Ag2BaIn2 in #67, point defect Zr_Ba, sublattice concentration 1/6 / r2SCAN (remark: doubtful: the cell's symmetry or starting geometry may have kept it from a lower structure) / substitution energy: 2.50 eV
Ti in P6/mmm, Pt substituting for Ti (14-fold site), 1 in 36 / PBEsol / substitution energy: -1.56 eV